r2SCAN ΔSCF on r2SCAN+rVV10 geometries predicts that a Cl atom (in AlCl2; bonded to Al) of reacted AlCl3 (split into AlCl2 (on O) and Cl (on Si)) on dried amorphous SiO2 substrate with exposed, strained silicon sites and 1.4 × 10¹⁴ free OH groups per cm² (surface coverage 0.69 nm⁻²) (remark: its lab check passed, but had no case like this; one small patch, and a learned potential made the glass; the surface is metastable, as it has a lower form; other products may be lower) has a core-level Cl 2p3/2 binding energy (from the vacuum level of the adsorbate-free surface, calibrated to one measured line) of 204.62 eV.
RPBE//r2SCAN+rVV10 gives the removal of one surface atom as H2O(g) on hydroxylated (0001) face of hexagonal-phase La2O3 in a rearranged configuration with OH, after adsorbing 1.7 molecules of HCl per square nanometer (1.20 nm² surface cell) (remark: not checked against measurements; a rebuilt layer, which a real surface needn't reach; an upper bound) a removal energy (at the easiest site found, with any ligands taken from the surface) of 0.91 eV.
r2SCAN predicts that an O atom (bonded to 3 In and 1 Zn; 2.83 Å from the defect) at an O vacancy (charge +2; the missing O was bonded to 2 In and 2 Zn; nearest metals Zn at 2.3 Å, In at 2.5 Å, In at 2.7 Å, Zn at 3.1 Å and Zn at 3.2 Å) in amorphous In-Zn oxide (In:Zn = 1:1) (remark: not checked against measurements; a learned potential made the glass; without the cell's charged background, about 0.2 eV higher per unit of positive charge; with the core hole its sign may differ) has an initial-state O 1s binding-energy shift (relative to its element's mean in the defect-free film) of 0.45 eV and an initial-state O 1s binding-energy shift (relative to the same atom without the defect) of 0.31 eV.
harmonic transition-state theory on optB88-vdW//rev-vdW-DF2 predicts that the reaction IrF* → Ir* + F* on Ir(111) precovered with 3.9 CO per nm² (surface cell area 1.03 nm²) (remark: the same calculation in rev-vdW-DF2 missed its lab check on clean surfaces' barriers) has a log10 of the forward rate constant in s⁻¹ (200 °C) of -1.3, a log10 of the forward rate constant in s⁻¹ (300 °C) of 1.2 and a log10 of the forward rate constant in s⁻¹ (400 °C) of 3.0.
rev-vdW-DF2 gives NHNH adsorbed on N/Ti-terminated TiN(100) (remark: this method missed its lab check on binding energies) a harmonic free energy of adsorption at 10 Pa (200 °C) of -0.76 eV, a harmonic free energy of adsorption at 10 Pa (300 °C) of -0.50 eV and a harmonic free energy of adsorption at 10 Pa (400 °C) of -0.25 eV.
r2SCAN+rVV10 predicts that polar orthorhombic (Pca21) ZrO2 with Ge on 6.25% of the cation sites (stress-free, one quasi-random Zr30Ge2O64 cell, uniform polarization reversal through the tetragonal structure) has a mean travel of the anions relative to the cations of 0.474 Å and an effective charge of an anion over its travel of -1.94 e.
rev-vdW-DF2//r2SCAN+rVV10 gives the etch step *Sr + *OH + HF(g) + H2O(g) → *Sr-F + H2O(g) + H2O(g) (HF turning OH into H2O, with H2O as the proton's relay, with its F going to Sr) on hydroxylated tetragonal SrTiO3(001), SrO-ended, with 3.3 OH that bridge two Sr and 3.3 lattice OH per nm² (1.21 nm² cell) (remark: not checked against measurements; a higher saddle may lie on the way; the saddle covers only a later part of the step; the saddle covers only part of the step; the saddle may be that of another motion; the surface is metastable, as it has a lower form) a reverse barrier (from the adsorbed products) of 0.03 eV.
PBE0-D3(BJ) gives the gas-phase reaction MoCl5(hmds) → MoCl5 + hmds (hmds: bis(trimethylsilyl)amido) (remark: not checked against measurements) a bond dissociation enthalpy at 298 K of 138.1 kJ/mol and a reaction entropy at 298 K and 1 bar of 230 J/(mol K).
HSE06-D3(BJ)//r2SCAN+rVV10 predicts that (dimethylamino)trimethylsilane adsorbed on a-Si3N4 with 4.3 NH2/nm² and 4.3 NH/nm² (1.16 nm² supercell) (remark: not checked against measurements; one patch of a glass that a learned potential made; the slab has a lower form) has a molecular adsorption energy (negative if bound) of -0.76 eV.
PBEsol on HSE06 geometries gives the tantalum interstitial (Ta_i) in baddeleyite-type HfO2 (charge -2, spin 1/2, about C1 symmetry, nucleus: Hf with 7 O at 2.03 to 2.24 Å, 5.23 Å from the atom with the most spin) (remark: this charge is never the stable one) a net spin on the atom (in its Voronoi cell) of 0.016 electrons.
RPBE//rev-vdW-DF2 predicts that Al(CH3)3* + TiI4* -> Al(CH3)3I* + TiI3* on γ-TiAl(110) with Al termination (remark: this method puts whole depositions too far uphill; may include the slab's own magnetism; an adsorbed state has a lower form, perhaps behind a barrier) has a reaction energy (each species adsorbed separately) of -1.01 eV.
CCSD(T)//PBE0-D3(BJ) gives the gas-phase reaction SeBr2 + H2O → SeBr(OH) + HBr (remark: not checked against measurements; the barrier from the reactants' complex may be much higher) an activation enthalpy at 298 K (one step, from separated reactants) of 100.8 kJ/mol.